formula	symmetry	system	theory	result
hexagonal scandium hafnium nitride ScHfN$_{2}$	P6$_{3}$/mmc, No. 194	-	r²SCAN	cell volume per atom 11.4 A^3/atom
Ag3AuTe2	I4132	(110) surface	r²SCAN	surface formation energy 0.25 J m-2